We ran r²SCAN on SrMgF4 in I41/a and found that its min. optical phonon freq. at Γ (imag. as negative) is 73.61 1/cm, its average high-frequency dielectric constant is 2.052, its static refractive index n(0) averaged over directions is 1.433 and its ne − no is 0.005. We ran r²SCAN+rVV10 on Rh3Nb2Mg in P4/mmm and found that its V/N is 15.3 Å³ per atom. When Sn5PbTe6 in P-31m is calculated with r²SCAN, the D_calc is 6.495 g/cm3, the mean nearest-neighbor separation is 3.212 Å, the lattice parameter a is 7.667 Å, the c lattice constant is 7.866 Å, the mean nearest-neighbour (NN) distance of lead for a coordination number of 6 is 3.267 Å and the mean nearest-neighbour (NN) distance of tin for a coordination number of 6 is 3.217 Å. We ran HSEsol on TaWV2S8 in Pmm2 and found that its maximum site-projected spin moment is 1.412 μ_B. We ran HSE on AlGa2InAs4 in Pmm2 (+1.6% (100) biaxial strain) and found that its computed Eg^dir is 0.993 eV, its strain energy is 5.633 meV atom⁻¹ and its average in-plane normal stress (+ tensile, − compressive) is 2.284 GPa. We ran r²SCAN on RuB in P-6m2 and found that its density of states within about 0.2 eV of the Fermi energy is 0.261 states/eV per atom, its average Fermi velocity is 7.023 10⁵ m/s, its unscreened plasma energy averaged over polarisation directions is 5.981 eV, its Drude plasma frequency for light polarized in the basal plane is 6.825 eV, its c-axis unscreened plasma energy is 3.762 eV and its bulk resistivity × MFP, directional mean is 10.34 10⁻¹⁶ Ω m². When Ru5Re3 in P-6m2 is calculated with r²SCAN-L (remark: doubtful: it includes the strain energy of another functional's geometry), the formation enthalpy is -0.05 eV atom⁻¹. We ran OFR2 on Ni5Fe in P-6m2 and found that its formation enthalpy is 0.01 eV atom⁻¹.